DFT results

## rhombohedral CrInO2 [R-3m, #166]
optB88-vdW results
net spin moment: 0.7 μB per atom

## tetragonal Pd4Mn4Ge [I4/mmm, #139]
PBEsol+DMFT results
remark: not the ground state
largest long-lived d-shell local moment in the paramagnetic state: 3.787 μB
max. instantaneous d moment: 3.894 μB

## MgMnPt2 [Pmmm], +0.75% uniaxial strain along [110]
PBEsol results
near-Fermi-level density of states (DOS, window half-width ≈ 0.4 eV): 0.390 states/eV per atom
highest phonon frequency at q = 0 for the cell used in the calculation: 310.3 cm^-1
maximum spin magnetic moment on a single atom: 3.868 μB
energy difference ΔE with respect to the unstrained lattice: 0.434 meV/atom
uniaxial stress (tension positive): 1.084 GPa

## rhombohedral ordered GaP0.8Sb0.2 [R3m, #160], pressurized to 3 GPa
SG4 results
remark: without LO-TO splitting
highest-frequency Γ mode without LO–TO splitting: 386 cm^-1